r2SCAN meta-GGA run on Nb₄N₅ in I4/m, no. 87, (001)-plane biaxial strain: -1.6% finished: frequency of the lowest Γ-point optical mode (negative values denote imaginary frequencies) = 149.9 cm-1
GGA-PBEsol run on MoN2 in P-6m2, +2.25% biaxial strain in the (0001) plane finished: total energy per atom referenced to zero strain = 18.40 meV atom⁻¹, average in-plane stress (σxx + σyy)/2 (tensile > 0) = 13.68 GPa